Calculated properties

tetragonal OsInGa2 (P42/mnm, no. 136); GGA-PBE; net magnetic moment 0.00 μB/atom
rhombohedral Tl3Mo2Cl9 (R3m, no. 160); r2SCAN+U; net magnetic moment 0.43 μB/atom
rhombohedral RbIrCl6 (R-3m, no. 166); r2SCAN+rVV10; net magnetic moment 0.00 μB/atom
tetragonal RbAuI2 (I-42d, no. 122); GGA-PBE; net magnetic moment 0.00 μB/atom
orthorhombic CsHf2Se6 (Immm, no. 71); HSE; net magnetic moment 0.00 μB/atom
Ce2ScCo6 (P-3m1); GGA-PBE; net magnetic moment 0.27 μB/atom
orthorhombic Rb3SrCa2Bi3 (Pmmn, no. 59); GGA-PBE; net magnetic moment 0.00 μB/atom
hexagonal NbOs3B2 (P6/mmm, no. 191); r²SCAN; net magnetic moment 0.00 μB/atom
cubic Dy2PdHg (Fm-3m, no. 225); GGA-PBE (remark: 4f moments left out); net magnetic moment 0.00 μB/atom
trigonal HgTaO3 (P-31m, no. 162); r²SCAN; net magnetic moment 0.00 μB/atom
rhombohedral AuSn2P2 (R-3m, no. 166); r²SCAN; net magnetic moment 0.00 μB/atom
ThCo3Cu2 (R3m); r²SCAN; net magnetic moment 0.00 μB/atom
monoclinic MgPb5 (C2/m, no. 12); r²SCAN; net magnetic moment 0.00 μB/atom
orthorhombic Ho4OsCu3 (Pmn21, no. 31); r²SCAN (remark: 4f moments left out); net magnetic moment 0.00 μB/atom
rhombohedral Li5CdGeBi (R3m, no. 160); GGA-PBE; net magnetic moment 0.00 μB/atom
Y2ScGe2 (Pnma); r²SCAN; net magnetic moment 0.00 μB/atom
monoclinic FrLu2BiSe6 (Cm, no. 8); HSE06+D3; net magnetic moment 0.00 μB/atom
hexagonal Ag2Se (P6222, no. 180); r²SCAN; net magnetic moment 0.00 μB/atom
monoclinic KMnF4 (P21/c, no. 14); GGA-PBEsol; net magnetic moment 0.67 μB/atom
Y2NI2F (Pccm); vdW-DF3-opt2; net magnetic moment 0.00 μB/atom
RuPd2 (P-3m1); LDA; net magnetic moment 0.00 μB/atom
rhombohedral ZrTaN3 (R3c, no. 161); r²SCAN; net magnetic moment 0.00 μB/atom
tetragonal BaCrO3 (P4/mbm, no. 127); r2SCAN+U; net magnetic moment 0.00 μB/atom
CrB-type ScSi (Cmcm, no. 63); GGA-PBE; net magnetic moment 0.00 μB/atom
Co2F3 (C2/c); r2SCAN+U (remark: the magnetic order is undecided); net magnetic moment 0.00 μB/atom
betaII-Li2ZnSiO4; r²SCAN; net magnetic moment 0.00 μB/atom
orthorhombic PBrCl2 (Pnma, no. 62); r2SCAN+D4; net magnetic moment 0.00 μB/atom
tetragonal Ta2NbB2 (P4/mbm, no. 127); GGA-PBE; net magnetic moment 0.00 μB/atom
KMgSb (P4/nmm); rev-vdW-DF2; net magnetic moment 0.00 μB/atom
CsMnO2 (I-42d); r2SCAN+U; net magnetic moment 1.00 μB/atom
monoclinic AgSbBr4 (P2/m, no. 10); r2SCAN+rVV10; net magnetic moment 0.00 μB/atom
Hf6C (P-31m); r²SCAN; net magnetic moment 0.00 μB/atom